First-principles data

1. Nb5CoSi2 (P-4m2): PET-OMat-S (machine-learned potential) bulk elastic modulus 173 GPa
2. RuCuAl3 (I4mm): PET-OMat-S (machine-learned potential) bulk elastic modulus 142 GPa
3. SnMn₂ZnO₆ (R3), spins ferromagnetic: PBEsol bulk elastic modulus 177 GPa
4. Pd₃ScIn₂ (P4/mmm): BEEF-vdW bulk elastic modulus 100 GPa
5. Pd₅ScAs (P4/mmm): HSE06 bulk elastic modulus 158 GPa
6. C₆H₁₈B₃Cl₆N₃Ge₃ (R3c), on the lattice of C6H18B3Cl6N3Si3: SevenNet-0+D3(BJ) (machine-learned potential) bulk elastic modulus 15 GPa
7. Ag₂Co (I4/mmm): EAM (force field) bulk elastic modulus 131 GPa
8. Bi₂Sr₅OSe (P4/mmm): MACE-MPA-0 (machine-learned potential) bulk elastic modulus 38 GPa
9. Mg₄Ca₃BaSb₄H₄ (I4mm): PBEsol bulk elastic modulus 40 GPa
10. Kr (P6₃/mmc): PBEsol+D3(BJ) bulk elastic modulus 2 GPa [experiment: Kr (solid, Fm-3m): bulk modulus = 3.44 GPa]
11. Bi₂SrS₄ (R-3m): rev-vdW-DF2 bulk elastic modulus 37 GPa
12. TlSiP (R3m): PET-OMat-S (machine-learned potential) bulk elastic modulus 55 GPa
13. Pd₂Pt₂Co (I4/mmm): PBEsol bulk elastic modulus 238 GPa
14. BaSiOSe₂ (P2₁2₁2₁): SevenNet-0 (machine-learned potential) bulk elastic modulus 23 GPa
15. CaAsF (Cmcm): SevenNet-l3i5 (machine-learned potential) (remark: doubtful: it relaxed to a cell whose proportions differ from the given one's by over 8%) bulk elastic modulus 54 GPa
16. Pb4CdS3Se2 (R3m): SevenNet-l3i5 (machine-learned potential) bulk elastic modulus 46 GPa